Computed values

crystal & space group & case & theory & remark & surface energy [J/m2] \\
\hline
V2CuGa(001) surface & P21/m, no. 11 & 8.3 Å thick film & PET-OMat-S (machine-learned potential) & - & 0.96 \\
RbO8(100) surface & C2/m, no. 12 & 10.5 Å thick film & DFT-HSE06 & doubtful: it includes the strain energy of another functional's geometry & 0.03 \\